Computed values

| Crystal | Symmetry | System | Theory | Remark | Result |
|---|---|---|---|---|---|
| intermetallic Li5Mg | P-62m | - | PBE | - | density of states within about 0.2 eV of the Fermi energy 0.467 states/eV per atom |
| zirconium chromium nitride (Zr4CrN5) | Immm | (010) face, thickness t = 9.0 Å | PBEsol | - | density of states within about 0.2 eV of the Fermi energy 0.313 states/eV per atom; spin polarization around the Fermi energy -33.67 %; maximum local spin moment 2.583 μ_B |
| intermetallic LaBi3 | - | film with its surfaces parallel to the (111) planes, ~9 Å thick | PBE | doubtful | density of states within about 0.2 eV of the Fermi energy 0.553 states/eV per atom |
| copper tin oxide (CuSnO2) | P4mm | two-dimensional structure, 3 layers thick | PBE+D3(BJ) | doubtful | density of states within about 0.2 eV of the Fermi energy 0.301 states/eV per atom |
| titanium tantalum silicide (TiTaSi4) | Amm2 | (010) face, thickness t = 5.3 Å | PW91 | - | density of states within about 0.2 eV of the Fermi energy 0.647 states/eV per atom |
| palladium silicide (PdSi) | Pmmn | (001) face, thickness t = 5.0 Å | PBEsol | - | density of states within about 0.2 eV of the Fermi energy 0.421 states/eV per atom |
| PtTe | R-3m | (10-11) surface, 13.5 Å film | PBEsol | - | density of states within about 0.2 eV of the Fermi energy 0.544 states/eV per atom |
| intermetallic Ag2CuAl (010) | Cm | thickness t = 4.4 Å | PBEsol | - | density of states within about 0.2 eV of the Fermi energy 0.508 states/eV per atom |
| Ag | - | film with its surfaces parallel to the (001) planes, ≈10 Å thick, Ag → Ir substitution at the outermost Ag sites | PBE | doubtful | density of states within about 0.2 eV of the Fermi energy 0.994 states/eV per atom |
| TlPb | R-3m | (11-20) surface, 10.3 Å film | PBEsol | - | density of states within about 0.2 eV of the Fermi energy 0.414 states/eV per atom |
| zirconium silicide (ZrSi2) | Fddd | (110) face, thickness t = 4.4 Å | r2SCAN | - | density of states within about 0.2 eV of the Fermi energy 0.361 states/eV per atom |
| intermetallic Fe3Co2 (0001) | R-3m | thickness t = 8.2 Å | LDA | - | density of states within about 0.2 eV of the Fermi energy 1.009 states/eV per atom; spin polarization around the Fermi energy -38.20 %; maximum local spin moment 2.518 μ_B |